r²SCAN+rVV10 with HSE06 band edges gives the monolayer SnS/CuZn(110) interface (remark: this method failed a lab check: a barrier's change between two contacts, against spectra) an electron injection barrier of 0.986 eV and a hole injection barrier of 1.151 eV.